DFT results

- CaZnGe in P63/mmc, Cu at the Zn position (Cu_{Zn}), 1 in 8: vdW-DF3-opt1 density of states within about 0.4 eV of the Fermi energy 0.246 states/eV per atom
- RbCdInI6 in P312: DFT (PBEsol) effective mass of electrons 0.52 mₑ
- SrPd4Al8 in C2/m, Pt substituting for Pd, 1 in 8: DFT (PBEsol) energy of substitution -0.4 eV
- MoCo3 in Pmmn: optPBE-vdW magnetic moment 0.3 μB/atom
- GaAlTe2 in P-6m2, Zn at the Ga position (Zn_{Ga}), 1 in 8: r2SCAN+D3(BJ) (remark: doubtful) energy of substitution 0.4 eV
- MnP-type zirconium monotelluride in Pnma: HSE06 hybrid DFT bulk elastic modulus 96 GPa
- (10-10)-oriented Y6Ga2Al surface in P-62m, 6.7 Å film: HSE06 hybrid DFT (remark: doubtful: it includes the strain energy of another functional's geometry) specific surface energy 1.1 J/m2
- stannite CuMn2InSe4: r2SCAN0 calculated largest gap near EF 2.809 eV, calculated ε(lowest unoccupied) − ε(highest occupied) 2.809 eV, highest spin moment of any atom 4.536 Bohr magnetons
- NiSeS in R-3m: r2SCAN+D3(BJ) calculated band gap 0.0 eV
- ε-molybdic anhydride, Si at the O position (Si_{O}) (site 3 of 3), 1 in 24: r2SCAN meta-GGA (remark: doubtful) calculated largest gap near EF 0.718 eV [experiment: MoO3 (Pnma): band gap = 3.1 eV (n-type)]
- (010)-oriented dimagnesium tricarbide surface in C2/m, 7.0 Å film: r2SCAN meta-GGA ionization potential (IP) 4.2 eV
- La2Fe2GeSi in P4mm, neutral Ge on the Si site (Ge_{Si}), 24-atom cell: PBEsol+DMFT maximum long-time d-shell magnetic moment in the paramagnetic phase 0.417 Bohr magnetons, largest instantaneous d-electron local moment 1.811 Bohr magnetons
- Cu3Si in C2/m, In substituting for Si, 1 in 8: DFT (PBEsol) density of states within about 0.4 eV of the Fermi energy 0.299 states/eV per atom
- Ag5ZnAs in P4/mmm: r2SCAN meta-GGA density of states within about 0.4 eV of the Fermi energy 0.303 states/eV per atom
- (010)-oriented CoCuInBi surface in Pmc21, 5.5 Å film: HISS (remark: doubtful: it includes the strain energy of another functional's geometry) specific surface energy -0.6 J/m2
- Zr4GaSnC2 in P-6m2, neutral Sn-on-Ga antisite, 32-atom cell: DFT-LDA density of states within about 0.4 eV of the Fermi energy 0.324 states/eV per atom
- CaPt6B2 in P-31m, neutral interstitial C (C_{i}), 27-atom cell: optB88-vdW density of states within about 0.4 eV of the Fermi energy 0.270 states/eV per atom
- Ba9Bi2AsO3 in P-3m1: r2SCAN meta-GGA V/N 31 Å3/atom
- PbSnSSe in R3m, neutral Sn-site vacancy (V_{Sn}) (next to 6 Se), 32-atom cell: DFT (PBEsol) average displacement of first-nearest-neighbor atoms away from the defect site 0.015 Å, largest displacement of a host atom 0.117 Å
- (110)-oriented monoclinic hafnium(IV) oxide surface in P21/c, 10.8 Å film: DFT (PBEsol) specific surface energy 1.5 J/m2
- CaO2 in Pna21, (100) surface, 3.5 Å film: TM ionization potential (IP) 5.2 eV
- ZrV2B2 in I4/mmm: PET-OMat-S (machine-learned potential) (remark: without LO-TO splitting) ω_max(Γ) 665 cm^-1
- Fe5Al3B2 in P4/mbm: DFT (PBEsol) ΔEf -0.4 eV per atom
- Nb3V2C2N3 in P3m1, neutral Nb-site vacancy (v_{Nb}) (site 3 of 3), 40-atom cell: r2SCAN+SOC density of states within about 0.4 eV of the Fermi energy 0.431 states/eV per atom
- (001)-oriented TiNb5Mo6 surface in Immm, 20.3 Å film: HISS (remark: doubtful: it includes the strain energy of another functional's geometry) specific surface energy 2.9 J/m2
- (10-10)-oriented hexagonal Laves phase Be2Re surface, 11.3 Å film: r2SCAN meta-GGA specific surface energy 3.9 J/m2
- Hf4ZrSe8Te2 in P3m1, neutral Hf vacancy (site 2 of 4), 45-atom cell: v2-sregTM density of states within about 0.4 eV of the Fermi energy 0.160 states/eV per atom
- rubidium hexabromotellurate(IV) in I4/m, (101) surface, 6.2 Å film: r2SCAN meta-GGA ionization potential (IP) 6.3 eV
- W2Nb2V3CrC6 in Pm: r2SCAN meta-GGA ρ 9.263 g/cm³, avg. NN distance rNN 2.066 Å, a-axis length 5.164 Å, lattice parameter b 2.977 Å, unit-cell edge length c 9.824 Å, lattice angle β of the conventional cell 99.71 deg
- Mg4CuGa in C2/c, neutral native Mg interstitial (Mg_{i}), 24-atom cell: r2SCAN meta-GGA (remark: doubtful: the result may have an error that comes from the set-up or the analysis) largest displacement of a host atom 2.258 Å
- Ta4CoAl in P4/mcc, neutral Co on the Al site (Co_{Al}), 24-atom cell, from the pure elements: r2SCAN meta-GGA formation energy 0.5 eV
- Ba3Hg10In in C2/m, neutral Ba-site vacancy (V_{Ba}) (18-fold site), 28-atom cell, from the pure elements: PET-OMat-S (machine-learned potential) formation energy 2.0 eV